Simulation summary

Cd2MgS2Te (Imm2) was studied in PET-OMat-S+D3(BJ) (machine-learned potential), where its compression modulus equals 51 GPa.
HfPtCuZn (F-43m) was studied in PET-OMAD-S (machine-learned potential), where its compression modulus equals 162 GPa.
MgGeN2 (R3m) was studied in GGA-PBEsol, where its compression modulus equals 138 GPa.
Na5Ga2 (R-3m) was studied in GGA-PBEsol, where its compression modulus equals 16 GPa.
Within GGA-PBEsol, Hf2Zr3Cu (P4/mmm) is found to have a compression modulus of 108 GPa.
Within MACE-MPA-0 (machine-learned potential), MoNi2Al (P4/mmm) is found to have a compression modulus of 208 GPa.
Mg3O2Se (Cc) was studied in SevenNet-l3i5 (machine-learned potential), where its compression modulus equals 68 GPa.
LaAlCl6 (Fm-3m) was studied in PET-MAD-S 1.6 (machine-learned potential), where its compression modulus equals 43 GPa.
Within PET-OMat-S+D3(BJ) (machine-learned potential), BaMg2SeS2 (Immm) is found to have a compression modulus of 54 GPa.
YZn2Ge (P4/mmm) was studied in DFT-LDA, where its compression modulus equals 93 GPa.
ordered Mg0.5Hg0.5Te (I-42d) was studied in GGA-PBEsol, where its compression modulus equals 39 GPa.
LuRu2P2 (I4/mmm) was studied in SevenNet-0 (machine-learned potential), where its compression modulus equals 154 GPa.
Within PET-OMat-S (machine-learned potential), Ru3PtNi2 (P3m1) is found to have a compression modulus of 245 GPa.
Within SevenNet-l3i5 (machine-learned potential), Hf3TaC (Pm-3m) is found to have a compression modulus of 131 GPa.
Within PET-OMat-S (machine-learned potential), Tl5P3S3 (Pmm2) is found to have a compression modulus of 26 GPa.
Within GGA-PBEsol, Ba2PbV6O18 (C222) is found to have a compression modulus of 57 GPa.